Computed values

hybrid DFT (HSE06) gives Bi6O13 [Imm2] a calculated least direct gap of 1.91 eV.